LAK on r2SCAN geometries gives an O atom (bonded to 2 In and 1 Zn at 1.90 to 2.12 Å) in low-density amorphous InGaZnO4 (5.24 g/cm³) (melt-quench model no. 2, without defects) (remark: such values missed their lab check; a learned potential made the glass) a ¹⁷O quadrupolar coupling constant C_Q of 3.73 MHz.